First-principles data

- BaCa5Zn4 in P4/mmm: r2SCAN meta-GGA absorption cross section per unit volume of a small sphere in water from 400 to 700 nm 39 μm²/μm³, absorption cross section per unit volume of a small sphere in water from 700 to 1350 nm 6.6 μm²/μm³